With PBE0+SOC, we obtain for a neutral titanium-on-hafnium antisite defect in HfTiS2Se2 [C2/m] (36-atom cell) a calculated widest gap near the Fermi level of 1.105 eV and a calculated gap between filled and empty levels of 1.105 eV.
With PET-OMat-S (machine-learned potential), we obtain for Na4LiI5 [Immm] a volume of 33.4 Å³ per atom.
Calculations on Mg3RuPd2In3 [P-62m] with PET-OMat-S (machine-learned potential) yield a bulk modulus of 74 GPa.
With r²SCAN+rVV10, we obtain for a vanadium dopant on a tungsten site in hP12-WB2 [P63/mmc] (1 in 16) a substitution energy of -1.38 eV.
With DFT-r2SCAN, we obtain for Ga3Al4As7 [I-4m2] a lattice constant a of 4.013 Å and a lattice constant c of 39.69 Å.
Calculations on a SnS2(110) slab [I-42d] (6.1 Å film) with DFT-HSE06 yield a surface energy of 0.36 J/m².
Calculations on neutral lithium at an interstitial site in Ca6PtO8 [Fm-3m] (30-atom cell) with MS0 yield a calculated widest gap near the Fermi level of 1.313 eV and a calculated gap between filled and empty levels of 0.672 eV.
Calculations on the (110) surface of Co2Pt2Cu [Imm2] (4.3 Å film) with PET-OMat-S (machine-learned potential) yield a surface energy of 1.60 J/m².
Calculations on In7N2P3As2 [Cm] with B3LYP yield a calculated widest gap near the Fermi level of 0.545 eV and a calculated gap between filled and empty levels of 0.545 eV.
With r²SCAN+rVV10, we obtain for Ta substituting for Ti in β-Ti3Au [Pm-3n] (1 in 24) a density of states within about 0.4 eV of the Fermi level of 0.934 states/eV per atom.
With r²SCAN+SOC, we obtain for an antimony dopant on a tin site (4-fold site) in MgIr2Sn2 [P2/c] (1 in 12) a density of states within about 0.4 eV of the Fermi level of 0.386 states/eV per atom.
Calculations on a RbLiGeF6(11-20) slab [P312] (7.8 Å film) with DFT-r2SCAN yield a calculated band gap of 4.07 eV.
With DFT-r2SCAN, we obtain for NbWCo4 [F-43m] a net moment of 1.25 μB per atom.
With DFT-PBEsol, we obtain for an Ag2Cr2TiSe6(10-10) slab [P-31m] (5.4 Å film) a surface energy of 0.64 J/m².
With DFT-PBEsol, we obtain for the (110) surface of Ti2CO [I41/amd] (7.5 Å film) a density of states within about 0.2 eV of the Fermi level of 0.480 states/eV per atom.
Calculations on Ni4ZnO5 [Immm] with HSEsol (remark: not the ground state) yield a net moment of 0.80 μB per atom.
With DFT-r2SCAN, we obtain for a lead dopant on a titanium site (3-fold site) in TiO [P-62m] (1 in 18) a density of states within about 0.4 eV of the Fermi level of 0.208 states/eV per atom.
With DFT-HSE06, we obtain for Ta substituting for Nb in Nb2Pt9Au [P4/mmm] (1 in 8) a density of states within about 0.4 eV of the Fermi level of 0.349 states/eV per atom.
Calculations on an atomically thin sheet of Hf2SSe3 with DFT-HSE06 yield a calculated widest gap near the Fermi level of 1.468 eV and a calculated gap between filled and empty levels of 1.468 eV.
With DFT-HSE06, we obtain for IrAsTe [P21/c] a calculated smallest direct gap of 1.253 eV.
Calculations on In substituting for Ti in epsilon-Ti2N [P42/mnm] (1 in 16) with r²SCAN+SOC yield a substitution energy of 3.79 eV.
Calculations on a neutral missing astatine atom (next to 1 Mg and 2 Sn) in a sheet of MgSnAt4 (36-atom cell) with DFT-r2SCAN yield a net spin moment of the cell of 1 μB and a largest spin moment on one atom of 0.235 μB.
Calculations on a MgCdS2(010) slab [Pmmn] (7.9 Å film) with DFT-HSE06 yield an ionization potential of 5.85 eV.
Calculations on YScCSe [P63mc] with PET-OMat-S (machine-learned potential) yield an energy of formation of -1.18 eV per atom.